formula, space group, system, method, remark, result
cesium sodium scandium chloride (Cs2NaScCl6), P4/mmm, "ordering with P4/mmm symmetry, 33% of pairs unlike", MACE-MPA-0 (machine-learned potential), -, relative energy E_rel (reference: Fm-3m ordering) 95.38 meV atom⁻¹
In1 Pt2 Zr1, Pm-3m, -, r²SCAN+SOC, doubtful: it includes the strain energy of another functional's geometry, relative energy E_rel (reference: Fm-3m ordering) 45.46 meV atom⁻¹
Pt6AlIn, P4/mmm, P4/mmm order with 33% unlike pairs, optB88-vdW, doubtful: it includes the strain energy of another functional's geometry, relative energy E_rel (reference: Fm-3m ordering) -26.81 meV atom⁻¹
Cs2AgBiCl6, P4/mmm, P4/mmm order with 33% unlike pairs, PET-MAD-S 1.6+D3(BJ) (machine-learned potential), -, relative energy E_rel (reference: Fm-3m ordering) 61.12 meV atom⁻¹
Ba2TiRuO6, P4/mmm, P4/mmm order with 33% unlike pairs, HSE06 hybrid DFT, doubtful: it includes the strain energy of another functional's geometry, relative energy E_rel (reference: Fm-3m ordering) 72.53 meV atom⁻¹
Ag1 Ge1 Rh2, Pm-3m, -, HSE06 hybrid DFT, doubtful: it includes the strain energy of another functional's geometry, relative energy E_rel (reference: Fm-3m ordering) -54.14 meV atom⁻¹
Fe1 In1 Rh2, P4/mmm, "ordering with P4/mmm symmetry, 33% of pairs unlike", RPA@PBEsol, doubtful: it includes the strain energy of another functional's geometry, relative energy E_rel (reference: Fm-3m ordering) 25.18 meV atom⁻¹
Ba2LuBiO6, P4/mmm, P4/mmm order with 67% unlike pairs, MACE-MPA-0 (machine-learned potential), -, relative energy E_rel (reference: Fm-3m ordering) 47.15 meV atom⁻¹
Ba2ZrGeO6, P4/mmm, P4/mmm order with 67% unlike pairs, DFT (PBEsol), -, relative energy E_rel (reference: Fm-3m ordering) 29.29 meV atom⁻¹
Mg1 Ni2 Zr1, P4_2/mmc, -, vdW-DF2, doubtful: it includes the strain energy of another functional's geometry, relative energy E_rel (reference: Fm-3m ordering) 59.52 meV atom⁻¹
Ba2TiSnO6, P4/mmm, P4/mmm order with 67% unlike pairs, vdW-DF2, doubtful: it includes the strain energy of another functional's geometry, relative energy E_rel (reference: Fm-3m ordering) 10.63 meV atom⁻¹
Al1 Co2 Mn1, P4/mmm, -, PBEsol+SOC, doubtful: it includes the strain energy of another functional's geometry, relative energy E_rel (reference: Fm-3m ordering) 30.93 meV atom⁻¹
Ba2 Fe1 O6 Ru1, P4/mmm, "ordering with P4/mmm symmetry, 33% of pairs unlike", DFT (PBEsol), doubtful, relative energy E_rel (reference: Fm-3m ordering) -12.87 meV atom⁻¹
Al2 Ni1 Pt1, P4/mmm, "ordering with P4/mmm symmetry, 67% of pairs unlike", RPA@r²SCAN, -, relative energy E_rel (reference: Fm-3m ordering) 43.34 meV atom⁻¹
Ta2CrFe, P42/mmc, -, revTPSS, doubtful: it includes the strain energy of another functional's geometry, relative energy E_rel (reference: Fm-3m ordering) 17.22 meV atom⁻¹
YPd2Bi, P4/mmm, P4/mmm order with 33% unlike pairs, DFT (PBEsol), -, relative energy E_rel (reference: Fm-3m ordering) 101.1 meV atom⁻¹
ordered PbHf0.5Ti0.5O3, P4/mmm, "ordering with P4/mmm symmetry, 33% of pairs unlike", r2SCAN meta-GGA, -, relative energy E_rel (reference: Fm-3m ordering) 14.36 meV atom⁻¹
Sc2RuAu, P42/mmc, -, r2SCAN meta-GGA, doubtful, relative energy E_rel (reference: Fm-3m ordering) -45.09 meV atom⁻¹
Mo1 Ta2 Ti1, Pm-3m, -, LAK, doubtful: it includes the strain energy of another functional's geometry, relative energy E_rel (reference: Fm-3m ordering) -7.301 meV atom⁻¹
Ga1 Ru2 V1, P4/mmm, -, BLYP, doubtful: it includes the strain energy of another functional's geometry, relative energy E_rel (reference: Fm-3m ordering) 43.85 meV atom⁻¹
F6 Fe1 Zr1, P4/mmm, "ordering with P4/mmm symmetry, 67% of pairs unlike", PET-OMat-S (machine-learned potential), -, relative energy E_rel (reference: Fm-3m ordering) 48.52 meV atom⁻¹
Cu2 Sc1 Zn1, P4/mmm, "ordering with P4/mmm symmetry, 67% of pairs unlike", AM05, doubtful: it includes the strain energy of another functional's geometry, relative energy E_rel (reference: Fm-3m ordering) 187.2 meV atom⁻¹
Cl6 Cs2 Hg1 Pb1, P4/mmm, "ordering with P4/mmm symmetry, 67% of pairs unlike", PET-OMat-S (machine-learned potential), -, relative energy E_rel (reference: Fm-3m ordering) 3.108 meV atom⁻¹
Bi2 Hg1 Sn1, P4_2/mmc, -, r2SCAN meta-GGA, doubtful, relative energy E_rel (reference: Fm-3m ordering) 4.218 meV atom⁻¹
Ce1 In1 Li2, P4/mmm, "ordering with P4/mmm symmetry, 33% of pairs unlike", MS-PBEl, doubtful: it includes the strain energy of another functional's geometry, relative energy E_rel (reference: Fm-3m ordering) 184.5 meV atom⁻¹
Ag1 H6 Sb1, P4/mmm, "ordering with P4/mmm symmetry, 33% of pairs unlike", PET-OMat-S (machine-learned potential), -, relative energy E_rel (reference: Fm-3m ordering) 91.54 meV atom⁻¹
HfCo2Sn, P4/mmm, -, PET-OMat-S (machine-learned potential), -, relative energy E_rel (reference: Fm-3m ordering) 157.7 meV atom⁻¹
Ge1 Hg1 Sr2, P4/mmm, "ordering with P4/mmm symmetry, 67% of pairs unlike", PBEsol+D3, doubtful: it includes the strain energy of another functional's geometry, relative energy E_rel (reference: Fm-3m ordering) 51.87 meV atom⁻¹
K2TaAlO6, P4/mmm, P4/mmm order with 67% unlike pairs, HSE06 hybrid DFT, doubtful: it includes the strain energy of another functional's geometry, relative energy E_rel (reference: Fm-3m ordering) 15.73 meV atom⁻¹
Co2 Ga1 Hf1, P4_2/mmc, -, SCAN+rVV10, doubtful: it includes the strain energy of another functional's geometry, relative energy E_rel (reference: Fm-3m ordering) 146.6 meV atom⁻¹
Co2 Sc1 Sn1, Pm-3m, -, DFT (PBEsol), -, relative energy E_rel (reference: Fm-3m ordering) 152.9 meV atom⁻¹; GH 73.40 GPa; aggregate Young's modulus Y (VRH) 188.3 GPa; highest Γ-point phonon frequency of the simulation cell 301.6 1/cm; Poisson's ratio from the Hill-averaged bulk and shear moduli 0.283; longitudinal sound velocity vl (polycrystalline) 5.507 km s⁻¹
Ir2HgGa, P42/mmc, -, LAK, doubtful: it includes the strain energy of another functional's geometry, relative energy E_rel (reference: Fm-3m ordering) -86.64 meV atom⁻¹